First-principles data

Q: What does r²SCAN give for Rb2SnGe3O9 in P63/m?
A: The ΔE_hull is 0.0 meV/atom, the crystal binding energy relative to isolated atoms is 4.73 eV/atom, the D_calc is 4.66 g cm⁻³ and the E_form (SOC) is -1.931 eV/atom.

Q: What does r²SCAN give for Li3AlSb2 in Ibam?
A: The ΔE_f is -0.57 eV/atom.

Task: estimate the r2SCAN+U result for trigonal Mo2GaInO8 in P-3m1.
Answer: ab-plane effective electron mass 2.4 m₀ and effective mass of electrons along the crystallographic c axis 5.3 m₀

Task: estimate the r²SCAN result for tetragonal GaPdY2 in P4/mmm.
Answer: atomic volume 22.1 A^3/atom

Task: estimate the r2SCAN+rVV10 result for monoclinic ZnHfCaSb3 in P21/m.
Answer: Ca-site V_zz 0.70 ×10²¹ V/m², Ca-site field-gradient asymmetry parameter 0.81, absolute value of the nuclear quadrupole coupling constant of calcium 0.688 MHz, highest NQR transition frequency for Ca 0.137 MHz, Hf-site V_zz 7.46 ×10²¹ V/m² and Hf-site field-gradient asymmetry parameter 0.62

Q: What does r2SCAN+U give for monoclinic VSiO3 in C2/c?
A: The compression modulus is 148 GPa.

Task: estimate the r2SCAN+U+rVV10 shifted to the HSE06 gap result for trigonal Mg4NiO6H2 in P-3m1.
Answer: long-wavelength refractive index 1.72, electronic part of the relative permittivity (ε_el) 2.95, n at 589 nm 1.74, birefringence Δn at long wavelengths 0.014, birefringence at 589 nm 0.013 and Abbe number 52

Q: What does r²SCAN give for CrV4S8 in P63/mmc?
A: The ab-plane effective electron mass is 4.6 m₀ and the effective mass of electrons along the crystallographic c axis is 3.0 m₀.

Task: estimate the r²SCAN result for the 99Ru Mössbauer spectrum of orthorhombic Zn6RuNi5 in Cmmm.
Answer: isomer shift (IS) at the Ru site relative to Ru metal -0.52 mm/s and quadrupole coupling eQV_zz at the Ru site 0.03 mm/s

Task: estimate the r2SCAN+rVV10 result for triclinic C4H8N2O2S in P-1.
Answer: energy spacing of the two uppermost valence bands 0.00 eV

Task: estimate the r²SCAN result for CuAgZn2 in I-4m2.
Answer: imaginary part of the interband dielectric function at 0.5 eV 8.9, imaginary part of the interband dielectric function at 0.75 eV 19, imaginary part of the interband dielectric function at 1 eV 39, imaginary part of the interband dielectric function at 1.25 eV 26, imaginary part of the interband dielectric function at 1.5 eV 9.6 and imaginary part of the interband dielectric function at 2 eV 12

Q: What does HSE06 give for Pd2PtPb in P4/mmm?
A: The computed band gap including spin-orbit coupling is 0.00 eV.

Task: estimate the r²SCAN result for Ca4LaAg5 in P4/mmm.
Answer: R(450 nm) 48 %, R(550 nm) 64 %, R(633 nm) 59 % and R(650 nm) 61 %

Task: estimate the r²SCAN result for monoclinic AgSr2Si2 in C2/m.
Answer: λ_dip (reflectance) 580 nm and reflectivity at the dip wavelength 36 %

Q: What does HSE06 give for monoclinic Hg5TlCl11 in C2/m?
A: The computed energy gap is 3.72 eV.

Q: What does r2SCAN shifted to the HSE06 gap give for monoclinic AgAsOS in P21?
A: The long-wavelength refractive index is 2.31, the electronic part of the relative permittivity (ε_el) is 5.36, the n at 589 nm is 2.46, the birefringence Δn at long wavelengths is 0.094, the birefringence at 589 nm is 0.134 and the Abbe number is 10.